DFT results

1. SnInNb<sub>5</sub>Ta [Pmm2]: DFT (r2SCAN) magnetic moment per atom 0.00 μB/atom
2. lanthanum diselenide [P4/nmm]: vdW-DF-cx magnetic moment per atom 0.00 μB/atom
3. Pt<sub>2</sub>BaS<sub>3</sub> [P4<sub>1</sub>2<sub>1</sub>2]: DFT (r2SCAN) magnetic moment per atom 0.00 μB/atom
4. Ta<sub>2</sub>AgKSi<sub>4</sub>O<sub>14</sub> [Pc]: DFT (r2SCAN) magnetic moment per atom 0.00 μB/atom
5. Hf3Ta2CuSn3 [P63/mcm]: DFT (r2SCAN) magnetic moment per atom 0.00 μB/atom
6. calcium titanate [R-3]: DFT (r2SCAN) magnetic moment per atom 0.00 μB/atom
7. NbTi [Pnma]: r²SCAN+D4 (remark: the magnetic order is undecided) magnetic moment per atom 0.00 μB/atom
8. Zr<sub>2</sub>YB<sub>6</sub> [P6/mmm]: DFT (r2SCAN) magnetic moment per atom 0.00 μB/atom
9. Al7BN8 [Cm]: hybrid DFT (HSE06) magnetic moment per atom 0.00 μB/atom
10. Zn<sub>7</sub>Hg<sub>5</sub>S<sub>12</sub> [P2<sub>1</sub>]: r²SCANh magnetic moment per atom 0.00 μB/atom
11. TlGeTe<sub>2</sub> [P2<sub>1</sub>/c]: r²SCAN+rVV10 magnetic moment per atom 0.00 μB/atom
12. V<sub>7</sub>InO<sub>18</sub> [P1]: r²SCAN+U (remark: the magnetic order is undecided) magnetic moment per atom 0.08 μB/atom